Compound, System, Theory, Remark, Result
one Ti atom on free-standing graphene with a trivacancy, -, r²SCAN+rVV10, "not checked against measurements; the atom falls into the opening, which then holds it; leaving the opening costs more", barrier to pass through the sheet from where it lands 0.00 eV
"AlMe3 adsorbed on bare NiSi(010), in the setting Pnma, whose b is the shortest axis", "molecular adsorbate, areal density 0.89 nm⁻²", r²SCAN+rVV10, "the thin slab distorts; the surface is metastable, as it has a lower form; at best metastable, as a reacted form is lower in r2SCAN+rVV10", net Bader charge on the adsorbate 0.32 e; work function change on adsorption -0.45 eV
"Si(111):H with one H on every top-layer Si atom, plus 1.7 adsorbed H per nm²", "removal of one surface atom as SiH2(g), surface unit cell of 1.15 nm²", r²SCAN+rVV10, "not checked against measurements; a rebuilt layer, which a real surface needn't reach; an upper bound", "removal energy (at the easiest site found, with any ligands taken from the surface) 4.69 eV"
"H/Ge(110) surface, H-covered everywhere but the reaction site", "reaction AsH3(g) → AsH2* + H* (dissociative adsorption) at two bonded surface atoms (bare Ge and bare Ge), surface cell area 1.36 nm²", transition-state theory on r²SCAN+rVV10, this method missed its lab check on barriers, "log10 of the rate of crossing the barrier in s⁻¹ (from the gas at 1 Torr, per free site, 300 °C) 2.2; log10 of the rate of crossing the barrier in s⁻¹ (from the gas at 1 Torr, per free site, 400 °C) 2.3; log10 of the rate of crossing the barrier in s⁻¹ (from the gas at 1 Torr, per free site, 500 °C) 2.3; log10 of the rate constant of crossing the barrier in s⁻¹ (from the adsorbed state, 300 °C) 7.5; log10 of the rate constant of crossing the barrier in s⁻¹ (from the adsorbed state, 400 °C) 8.3; log10 of the rate constant of crossing the barrier in s⁻¹ (from the adsorbed state, 500 °C) 8.8"
pristine Ru(0001), "reaction Hf(OtBu)4 → Hf(OtBu)3* + OtBu* (Hf(OtBu)4 = tetrakis(tert-butoxo)hafnium), A = 1.57 nm², P = 10 Pa", transition-state theory on rev-vdW-DF2//r²SCAN+rVV10, this method missed its lab check on sticking probabilities; a lower path may exist; crowded by its periodic images; the saddle may be that of another motion, "log10 of the net rate per site in s⁻¹, ignoring competing reactions (150 °C) 4.1; log10 of the net rate per site in s⁻¹, ignoring competing reactions (250 °C) 3.9; log10 of the net rate per site in s⁻¹, ignoring competing reactions (350 °C) 2.8; log10 of the net rate per site in s⁻¹, ignoring competing reactions (450 °C) 0.1"
non-crystalline In-Zn oxide of metal composition In:Zn = 1:2, "O atom (bonded to 2 In and 1 Zn; to 3 In and 1 Zn without the defect; 2.98 Å from the defect) at an O vacancy (charge 0; the missing O was bonded to 3 In and 1 Zn; nearest metals In at 1.2 Å, Zn at 2.1 Å, In at 2.3 Å, In at 3.1 Å and In at 3.2 Å)", HSE06 on r²SCAN geometries, such values missed their lab check; a learned potential made the glass; the structure isn't a minimum in HSE06, quadrupole coupling C_Q of ¹⁷O 5.66 MHz
tetragonal (P42/nmc) phase of Hf0.5Zr0.5O2 with cation-site Ga on 6.25% of cation sites and anion-site F on 3.12% of anion sites, "fully relaxed, single Hf15Zr15Ga2O62F2 SQS", DFT-HSE06, "not checked against measurements; the tetragonal cell is distorted, and is tetragonal only on average", shortest edge of the pseudocubic cell 5.069 Å; middle edge of the pseudocubic cell 5.072 Å; longest edge of the pseudocubic cell 5.213 Å
interstitial hydrogen in amorphous indium gallium oxide (In:Ga = 1:1), mean across samples, HISS, "a learned potential made the glass; the activation energy is too high, to judge by measurements", long-range migration barrier from the deepest site (charge +1) 1.63 eV
hydroxylated m-HfO2(-111) with 2.3 terminal and 2.3 bridging OH groups per nm², "reaction O-H* + O-Hf(OMe)3* → (O)2Hf(OMe)2* + MeOH (later ligand exchange; following O-H* + Hf(OMe)4 → O-Hf(OMe)3* + MeOH; the grafted Hf is bonded to two O of the surface), surface cell area 1.31 nm²", transition-state theory on r²SCAN+rVV10, this method missed its lab check on barriers; the products lie above the transition state, log10 of the rate constant of crossing the barrier in s⁻¹ (100 °C) -11.7; log10 of the rate constant of crossing the barrier in s⁻¹ (200 °C) -6.7; log10 of the rate constant of crossing the barrier in s⁻¹ (300 °C) -3.5; log10 of the rate constant of crossing the barrier in s⁻¹ (400 °C) -1.2
Pt_2 on ML 1T-HfS2, "lowest-energy structure found, surface reactions included", rev-vdW-DF2, "the same calculation in r2SCAN+rVV10 missed its lab check; it reacts with the surface, and a lower structure may well be missing", binding energy per atom against isolated adatoms (positive if bound) 0.12 eV; energy per atom relative to the bulk metal 1.17 eV
bare α-Al2O3(0001), "ordered monolayer of the thiol C11H25NS (R-SH → RS* + H*, R = 11-aminoundecyl, H* on a surface anion)", optB88-vdW on rev-vdW-DF2 geometries, "not checked against measurements; a small difference, which magnifies errors", "reaction energy per added molecule (on going from 2.56 to 3.41 per nm², negative if favourable) -2.8 eV; reaction energy per added molecule (on going from 3.41 to 5.11 per nm², negative if favourable) -2.8 eV"
hydroxylated α-quartz SiO2(0001) (9.7 geminal silanols/nm²), "ordered monolayer of the aminosilane C16H37NSi (O-H* + R-SiMe2(NMe2) → O-SiMe2R* + HNMe2, R = dodecyl)", rev-vdW-DF2, this kind of calculation missed its lab check, "packing density with the lowest energy per molecule (out of 1.95, 2.44 and 3.25) 1.95 molecules/nm²"
clean TiN (100) facet, "reaction Mo(NtBu)2(NMe2)2 → Mo(NtBu)2(NMe2)* + NMe2* (Mo(NtBu)2(NMe2)2 = bis(tert-butylimido)bis(dimethylamido)molybdenum) at a full inhibitor layer of trimethoxy(propyl)silane (bound by Si(nPr)(OMe)3 → SiC5H13O2* + CH3O*; 1.7 per nm²), less one molecule per cell,, A = 1.78 nm², P = 10 Pa", transition-state theory on rev-vdW-DF2//r²SCAN+rVV10, "not checked against measurements; from a constrained structure, not a true saddle; with estimated vibrations", log10 of the rate constant of the reaction from the adsorbed state in s⁻¹ (250 °C) -1.3
am-InGaZnO4 with a surface OH concentration of 6.9 per nm², "surface O atom (bonded to H and In, and to Al of the adsorbate; 0.2 Å above the adsorbate-free surface's top heavy atom) beside intact adsorbed AlMe2Cl, 0.86 nm⁻² coverage", HSE06 ΔSCF on r²SCAN+rVV10 geometries, "its lab check passed, but had no case like this; one small patch, and a learned potential made the glass; the surface is metastable, as it has a lower form; a bond of the surface opens", "core-level O 1s binding energy (from the vacuum level of the adsorbate-free surface, calibrated to one measured line) 537.37 eV; core-level O 1s binding-energy shift (relative to the substrate's own line) 2.84 eV"
"HfO2 with the monoclinic P21/c structure, Sm acceptors on 18.8% of the cation sublattice, O-site vacancies (4.69%) providing charge compensation", "fully relaxed, single Hf26Sm6O61 SQS", r²SCAN+rVV10, not checked against measurements; the polar phase is strongly distorted, energy relative to the polar Pca21 phase 8.5 meV per formula unit
the reaction IrCp(CO)2(g) + 5 O2(g) → Ir(s) + 5 CO2(g) + 2 CO(g) + 5/2 H2(g), -, ωB97M(2) with measured sublimation enthalpies, the same calculation in ωB97M-V missed its lab check, reaction enthalpy at 298 K -19.87 eV
the aqueous cleavage of the Ge-H bond of GeH(GeH3)2-H (a cluster model of germanium) by HCl, "3 further explicit waters, etchant at 1 mol/L, its parts already together, direct path with no adduct", r²SCAN-D4/SMD//B3LYP-D4, this method missed its lab check; ωB97M-V's barriers for Ge and SiGe are far above those from measured etch rates, "Gibbs energy barrier at 25 °C (largest rise from the reactants or any minimum reached first) 108.2 kJ/mol; log10 of the Eyring rate per bond in s⁻¹ (25 °C, 1 mol/L of preassociated etchant) -6.2"
transition state of the gas-phase abstraction Cu(acac)2 + OH → Cu(CH3C(O)CHC(CH2)O)(acac) + H2O, triplet path; acac: acetylacetonate, ωB97X-D3(BJ), -, C-H distance (breaking bond) 1.24 Å; C-H Mayer bond order (breaking bond) 0.64; O-H distance (forming bond) 1.28 Å; O-H Mayer bond order (forming bond) 0.41
Pd(OH)⁻ formation through loss of neutral OH in DEA to gaseous Pd(OH)2, -, CCSD(T)//ωB97X-D3(BJ), not checked against measurements, thermochemical threshold energy at 0 K 1.00 eV
"In-Ga-Zn oxide (amorphous, 1:3:2 metal atomic ratio)", "O atom (bonded to 1 In, 1 Ga and 1 Zn; 2.70 Å from the defect) at interstitial H (charge -1; as H on metal; nearest metals Zn at 1.7 Å, Zn at 1.7 Å, Zn at 2.4 Å, Zn at 3.1 Å and In at 3.1 Å)", DFT-r2SCAN, "not checked against measurements; a learned potential made the glass; usually not the lowest form at this charge; without the cell's charged background, about 0.2 eV higher per unit of positive charge; with the core hole its sign may differ", initial-state O 1s binding-energy shift (relative to its element's mean in the defect-free film) -0.07 eV; initial-state O 1s binding-energy shift (relative to the same atom without the defect) -0.13 eV
SrMg2 Laves phase, crystal structure from r2SCAN, PBEsol + Boltzmann transport with a constant relaxation time, the same calculation in r2SCAN missed its lab check on Hall coefficients for a constant mean free path, ordinary weak-field Hall coefficient at 295 K (negative if electron-like) (field along a) 9.68 ×10⁻¹⁰ m³/C; ordinary weak-field Hall coefficient at 295 K (negative if electron-like) (field along c) 3.56 ×10⁻¹⁰ m³/C; ordinary weak-field Hall coefficient at 295 K (negative if electron-like) (averaged over directions) 7.63 ×10⁻¹⁰ m³/C
solid Bi(Me)3, "molecular crystal, space group P-1, Z = 2 in the primitive cell", PBE0-D4//rev-vdW-DF2, "the same calculation in rev-vdW-DF2 missed its lab check on differences between like compounds; melting and decomposition are ignored; this method overstates metal-organics' vapor pressures, on average over tenfold", log10 of the vapor pressure in Pa (-125 °C) -3.5; log10 of the vapor pressure in Pa (-75 °C) 0.9; log10 of the vapor pressure in Pa (-25 °C) 3.5; log10 of the vapor pressure in Pa (25 °C) 5.2; sublimation temperature at a vapor pressure of 1 Torr 219 K
short-circuited NiSi2(111)/AlN(0001)/NiSi2(111) capacitor with a wurtzite film and Si-terminated electrodes, "8 cation layers thick, fluorite-structure NiSi2 strained to match the film, single domain with abrupt interfaces", r²SCAN+rVV10, not checked against measurements, mean out-of-plane polar cation-anion offset in the bulk 0.59 Å
reaction Ru(EtCp)2* → Ru(cyclo[C(CHCH3)CHCHCHCH])(EtCp)* + H* on Ru/Si-terminated CsCl-type RuSi(110), -, rev-vdW-DF2, this method puts whole depositions too far uphill, reaction energy (each species adsorbed separately) 0.26 eV